Calculated properties

* V3PN (space group Cmcm): RPBE (remark: not checked against measurements) ballistic conductance per area (across the (111) plane) 0.774 ×10¹⁵ S/m², ballistic conductance per area (mean over all planes) 0.711 ×10¹⁵ S/m²
* indium(III) phosphide (space group F-43m), under [111] uniaxial compressive stress: HSE06 on r²SCAN geometries (remark: on a coarse k-mesh that may miss the band edges) band gap (at r2SCAN's highest stress) 0.00 eV
* gas-phase dissociation SnCl2(NMe2)2 → SnCl(NMe2)2 + Cl: ωB97M-V//ωB97X-D3(BJ) (remark: not checked against measurements) bond dissociation energy at 0 K 3.71 eV
* amorphous phase of In-Ga-Zn-O with 1:3:2 cation stoichiometry, O atom (neighbours Ga at 1.82 Å (which has 4 O), Ga at 1.83 Å (4 O), Zn at 2.06 Å (4 O); 3.9 Å from the defect) at an O vacancy (charge 0; the missing O was bonded to 1 In, 1 Ga and 1 Zn; nearest metals Zn at 1.7 Å, In at 2.0 Å, Ga at 2.6 Å, Zn at 3.2 Å and Ga at 3.6 Å): HSE06 on r²SCAN geometries (remark: such values missed their lab check; a learned potential made the glass) quadrupole coupling C_Q of ¹⁷O 4.61 MHz, field-gradient asymmetry η 0.73
* IrAl (space group Pm-3m), substrate-free layer, 2.96 nm thick, parallel to the (110) plane, number of atomic layers N = 14: RPBE on rescaled r²SCAN geometries (remark: not checked against measurements) excess energy over the bulk crystal (0 K) 0.093 eV/atom, excess energy per nominal surface area (0 K) 1.60 J/m²
* Cu on Ru(0001)-supported pseudomorphic bilayer Au (one adatom): r²SCAN+rVV10 (remark: this method missed its lab check on metal adatoms; the added element's arrangement is assumed) adsorption energy from the free atom (negative if bound) -2.893 eV
* free pair of neutral zirconium and lead atoms, lowest electronic state identified: scalar-relativistic r²SCAN energy of the next electron configuration found above the lowest (0.35 Å apart) 0.55 eV, energy of the next electron configuration found above the lowest (0.4 Å apart) 0.02 eV, energy of the next electron configuration found above the lowest (0.45 Å apart) 0.95 eV, energy of the next electron configuration found above the lowest (0.5 Å apart) 0.46 eV, energy of the next electron configuration found above the lowest (0.6 Å apart) 0.03 eV, energy of the next electron configuration found above the lowest (0.7 Å apart) 0.67 eV
* OH-terminated amorphous HfO2 (6.7 OH nm⁻²), reaction Hf(NMe2)4 → HfC8H24N4(H)* (in which the surface's O-H bond parts, with what it took from the surface in brackets; Hf(NMe2)4 = tetrakis(dimethylamido)hafnium) at a full inhibitor layer of benzenethiol (bound by PhSH + OH* → C6H5S* + H2O; 4.2 per nm²), lateral cell area 1.19 nm², under 10 Pa of gas: transition-state theory on r²SCAN+rVV10 (remark: not checked against measurements; a product has no bond to the surface, and might desorb; an unconfirmed saddle; one patch of a glass that a learned potential made; other bonds change too; with estimated vibrations) log10 of the reverse rate constant in s⁻¹ (250 °C) -0.6